Calculated properties

AlCu2Ba(10-10) surface (R-3m, No. 166) (12.3 Å thick film) was studied in DFT-PBEsol, where its specific surface energy equals 1.1 J/m^2. S_{Cl} in Cs4HClBr2 (P2/m, No. 10) (substitution level 1/4) was studied in r²SCAN+D4 (remark: doubtful: it includes the strain energy of another functional's geometry), where its substitutional energy equals 3.4 eV. Within DFT (LDA), Al2PtSr (R-3m, No. 166) is found to have a DOS within ~0.2 eV of EF of 0.699 states/eV per atom and an average Fermi velocity of 4.196 10⁵ m/s. Within DFT-HSE06, U2N2Te(101) surface (I4/mmm, No. 139) (3.7 Å thick film) (remark: doubtful: it includes the strain energy of another functional's geometry) is found to have a specific surface energy of 0.9 J/m^2. Within DFT-r2SCAN, Au3Pd9La6Si2Sb10 (P2, No. 3) (far configuration) is found to have a shortest Si–Si distance of 6.405 Å. Al2Mg5Ba (Immm, No. 71) was studied in DFT-r2SCAN, where its lattice parameter a equals 4.588 Å, its unit-cell parameter b equals 8.340 Å and its unit-cell edge length c equals 11.00 Å. Within r²SCAN-L, Se_{O} in NbHfBa2O6 (I4/mmm, No. 139) (substitution level 1/18) is found to have a DOS within ~0.4 eV of EF of 0.279 states/eV per atom. B5PAs2Sb2 (Imm2, No. 44) was studied in DFT-HSE06, where its computed largest gap near EF equals 1.010 eV and its computed gap between the highest occupied and lowest unoccupied levels equals 1.010 eV.